Si–N bond cleavage by F⁻ in the silicon nitride cluster model Si(NH₂)₂F-NHSiH₃ in aqueous solution, 3 further explicit waters, etchant at 1 mol/L, associative path / LC-ωPBE-D3(BJ)/SMD//B3LYP-D4 (remark: this method missed its lab check) / Gibbs energy of the third intermediate relative to the separated reactants (adduct, 25 °C) 36.9 kJ/mol / Gibbs energy of the fourth transition state relative to the separated reactants (H transfer, 25 °C) 53.0 kJ/mol / Gibbs energy of the fourth intermediate relative to the separated reactants (adduct, 25 °C) 53.7 kJ/mol / Gibbs energy of the fifth transition state relative to the separated reactants (Si-N breaks, 25 °C) 71.2 kJ/mol / Gibbs energy of the product complex relative to the separated reactants (25 °C) -3.1 kJ/mol
the aqueous cleavage of the Si-N bond of Si(NH2)2F-NHSiH3 (a cluster model of silicon nitride) by H3PO4, 6 further explicit waters, etchant at 1 mol/L, associative path / r2SCAN-D4/SMD//B3LYP-D4 (remark: this method missed its lab check) / Gibbs energy of the third intermediate relative to the separated reactants (adduct, 25 °C) -58.9 kJ/mol / Gibbs energy of the fourth transition state relative to the separated reactants (H transfer, 25 °C) -67.8 kJ/mol / Gibbs energy of the fourth intermediate relative to the separated reactants (adduct, 25 °C) -79.6 kJ/mol / Gibbs energy of the fifth intermediate relative to the separated reactants (adduct, 25 °C) -107.4 kJ/mol / Gibbs energy of the sixth transition state relative to the separated reactants (Si-N breaks, 25 °C) -77.7 kJ/mol / Gibbs energy of the product complex relative to the separated reactants (25 °C) -102.1 kJ/mol
the aqueous cleavage of the Si-O bond of Si(OH)F2-OSi(OH)3 (a cluster model of SiO2) by acid hydrolysis with H3O⁺, 3 further explicit waters, etchant at 1 mol/L, associative path / ωB97M-V/SMD//B3LYP-D4 (remark: this method missed its lab check; probably too high, as the hydronium must stay beside the bond) / Gibbs energy of the third intermediate relative to the separated reactants (adduct, 25 °C) 62.1 kJ/mol / Gibbs energy of the fourth transition state relative to the separated reactants (Si-O breaks, 25 °C) 69.2 kJ/mol / Gibbs energy of the product complex relative to the separated reactants (25 °C) 45.8 kJ/mol
the aqueous cleavage of the Si-O bond of SiF3-OSiH3 (a cluster model of SiO2) by HCl, 3 further explicit waters, etchant at 1 mol/L, its parts already together, associative path / ωB97M-V/SMD//B3LYP-D4 (remark: this method missed its lab check) / Gibbs energy of the third intermediate relative to the separated reactants (adduct, 25 °C) 45.1 kJ/mol / Gibbs energy of the fourth transition state relative to the separated reactants (Si-O breaks and H transfer, 25 °C) 75.0 kJ/mol / Gibbs energy of the product complex relative to the separated reactants (25 °C) 51.9 kJ/mol
cleavage of the Si–Ge bond by aqueous H₂F₃⁻ in the Si(GeH₃)(OH)₂-GeH₃ cluster model of SiGe, 3 further explicit waters, etchant at 1 mol/L, associative path / ωB97M-V/C-PCM//B3LYP-D4 (remark: this method missed its lab check) / Gibbs energy of the third intermediate relative to the separated reactants (with the bond broken and a new group on the center, 25 °C) 27.6 kJ/mol / Gibbs energy of the fourth transition state relative to the separated reactants (5 H transfers, 25 °C) 26.3 kJ/mol / Gibbs energy of the product complex relative to the separated reactants (25 °C) -90.9 kJ/mol
the aqueous oxidation of the Ge-Si bond of Ge(SiH3)(OH)2-SiH3 (a cluster model of SiGe) by HO2⁻, 2 further explicit waters, etchant at 1 mol/L, multistep oxidation / LC-ωPBE-D3(BJ)/SMD//B3LYP-D4 (remark: this method missed its lab check) / Gibbs energy of the third intermediate relative to the separated reactants (with the bond broken and nothing in its place, 25 °C) 17.2 kJ/mol / Gibbs energy of the fourth transition state relative to the separated reactants (Ge-O forms and O-O breaks, 25 °C) 62.9 kJ/mol / Gibbs energy of the product complex relative to the separated reactants (25 °C) -448.2 kJ/mol
aqueous cleavage of the Si-N bond of SiF2-NH in the ring SiF2NH(SiH2NH)2 (a cluster model of silicon nitride) by water, 3 further explicit waters, in pure water, associative path / ωB97M-V/C-PCM//B3LYP-D4 (remark: this method missed its lab check) / Gibbs energy of the third intermediate relative to the separated reactants (adduct, 25 °C) 7.4 kJ/mol / Gibbs energy of the fourth transition state relative to the separated reactants (Si-N breaks, 25 °C) 9.0 kJ/mol / Gibbs energy of the product complex relative to the separated reactants (25 °C) -38.8 kJ/mol
cleavage of the Si–Ge bond by aqueous HF₂⁻ in the SiH(GeH₃)(OH)-GeH₃ cluster model of SiGe, 3 further explicit waters, etchant at 1 mol/L, associative path / ωB97M-V/C-PCM//B3LYP-D4 (remark: this method missed its lab check) / Gibbs energy of the third intermediate relative to the separated reactants (with the bond broken and a new group on the center, 25 °C) 37.6 kJ/mol / Gibbs energy of the product complex relative to the separated reactants (25 °C) -85.8 kJ/mol
aqueous cleavage of the Si-O bond of Si(CH(CH3)2)(OH)2-OSiH3 (a cluster model of a low-k film or a silane's monolayer) by HF with H3O⁺, 3 further explicit waters, etchant at 1 mol/L, its parts already together, associative path / PBE0-D3(BJ)/SMD//B3LYP-D4 (remark: this method missed its lab check) / Gibbs energy of the third intermediate relative to the separated reactants (adduct, 25 °C) 50.8 kJ/mol / Gibbs energy of the product complex relative to the separated reactants (25 °C) 8.8 kJ/mol
Si-O bond-breaking step in wet etching of borosilicate glass (cluster model SiF₃-OB(OH)₃⁻) by aqueous OH⁻, 3 further explicit waters, etchant at 1 mol/L, associative path / LC-ωPBE-D3(BJ)/SMD//B3LYP-D4 (remark: this method missed its lab check; continuum solvation is poor at so high a charge) / Gibbs energy of the third intermediate relative to the separated reactants (adduct, 25 °C) -19.3 kJ/mol / Gibbs energy of the fourth transition state relative to the separated reactants (Si-O breaks, 25 °C) -3.1 kJ/mol / Gibbs energy of the product complex relative to the separated reactants (25 °C) -43.4 kJ/mol
aqueous cleavage of the Si-O bond of Si(OH)2F-OSi(OH)3 (a cluster model of SiO2) by water (helped by NH4⁺), 3 further explicit waters, etchant at 1 mol/L, associative path / ωB97M-V/SMD//B3LYP-D4 (remark: this method missed its lab check) / Gibbs energy of the third intermediate relative to the separated reactants (adduct, 25 °C) 56.6 kJ/mol / Gibbs energy of the product complex relative to the separated reactants (25 °C) 29.8 kJ/mol
the aqueous cleavage of the Si-O bond of SiF3-OSi(CH3)3 (a cluster model of a silylated oxide or low-k film) by HF with H3O⁺, 3 further explicit waters, etchant at 1 mol/L, its parts already together, associative path / PBE0-D3(BJ)/SMD//B3LYP-D4 (remark: this method missed its lab check) / Gibbs energy of the third intermediate relative to the separated reactants (adduct, 25 °C) 30.0 kJ/mol / Gibbs energy of the fourth transition state relative to the separated reactants (Si-O breaks, 25 °C) 51.1 kJ/mol / Gibbs energy of the product complex relative to the separated reactants (25 °C) 32.1 kJ/mol
rupture of the Si–N linkage of SiF₃-NHSiH₃, a molecular model of silicon nitride, by HF together with H₃PO₄ in aqueous medium, 3 further explicit waters, etchant at 1 mol/L, its parts already together, associative path / r2SCAN-D4/SMD//B3LYP-D4 (remark: this method missed its lab check) / Gibbs energy of the third intermediate relative to the separated reactants (adduct, 25 °C) -49.7 kJ/mol / Gibbs energy of the product complex relative to the separated reactants (25 °C) -56.1 kJ/mol
aqueous-phase scission of the silicon–oxygen bond in Si(OSiH₃)₃-OH (a molecular model for SiO₂) by NH₃, 3 further explicit waters, etchant at 1 mol/L, associative path / LC-ωPBE-D3(BJ)/SMD//B3LYP-D4 (remark: this method missed its lab check) / Gibbs energy of the third intermediate relative to the separated reactants (adduct, 25 °C) 75.1 kJ/mol / Gibbs energy of the fourth transition state relative to the separated reactants (Si-O breaks, 25 °C) 83.6 kJ/mol
aqueous-phase silicon–oxygen bond scission by HF in silicon oxynitride modeled as the Si(NH₂)(OH)₂-OSiH₃ cluster, 3 further explicit waters, etchant at 1 mol/L, associative path / PBE0-D3(BJ)/SMD//B3LYP-D4 (remark: this method missed its lab check) / Gibbs energy of the third intermediate relative to the separated reactants (adduct, 25 °C) 25.7 kJ/mol / Gibbs energy of the fourth transition state relative to the separated reactants (Si-O breaks, 25 °C) 29.3 kJ/mol / Gibbs energy of the product complex relative to the separated reactants (25 °C) -27.5 kJ/mol
Si-N bond breaking in silicon nitride (modeled by the cluster Si(NH₂)₃-N(SiH₃)₂) by an aqueous F⁻/NH₄⁺ etchant, 3 further explicit waters, etchant at 1 mol/L, its parts already together, associative path / PBE0-D3(BJ)/SMD//B3LYP-D4 (remark: this method missed its lab check) / Gibbs energy of the third intermediate relative to the separated reactants (adduct, 25 °C) -14.8 kJ/mol / Gibbs energy of the fourth transition state relative to the separated reactants (Si-N breaks, 25 °C) 50.0 kJ/mol / Gibbs energy of the product complex relative to the separated reactants (25 °C) -38.9 kJ/mol